First-principles data

crystal  case  functional  remark  hafnium 4f7/2 ionisation energy referred to the adsorbate-free surface's vacuum level after calibration against a single measured line [eV]
monoclinic HfO2(-111) hydroxylated to 2.3 bridged and 2.3 terminal OH groups/nm²  surface Hf atom (bonded to 6 O, and to N of the adsorbate; 1.8 Å below the adsorbate-free surface's top heavy atom; one of 2 alike) beside the adsorbed product of the step O-H* + Mo(NtBu)2(NMe2)2 → O-Mo(NtBu)2(NMe2)* + HNMe2, coverage = 0.76/nm2  PBEsol ΔSCF on r2SCAN+rVV10 geometries  its lab check passed, but had no case like this; its calibration, in a metal, may not carry over; the product may have lower forms; less sure for a transition metal in a compound  20.98